r2SCAN+SOC gives Ca5GeSe6 (C2/m) a spin-splitting energy ΔE (VB) of 0.00 meV, a spin-splitting parameter α of the valence band of 0.00 eV Å, a magnitude of the conduction-band spin splitting of 0.00 meV and a coefficient α of the linear-in-k spin splitting in the conduction band of 0.00 eV Å. HSE06 gives RbB3O5 (P212121) a calculated smallest direct gap of 7.34 eV and a calculated Eg (with SOC) of 7.33 eV.